First-principles data

r2SCAN+rVV10 predicts that Lu-doped tetragonal (P42/nmc) HfO2 with Lu on 6.25% of cation sites and compensating vacancies on 1.56% of O sites (coherent with the (111) plane of the polar phase at -2% biaxial strain, in its own most stable orientation, one SQS supercell (Hf30Lu2O63)) (remark: the tetragonal cell is distorted, and is tetragonal only on average) has a mean Bader charge of Lu of 2.24 e, a mean Bader charge of Hf of 2.73 e and a mean Bader charge of O of -1.37 e.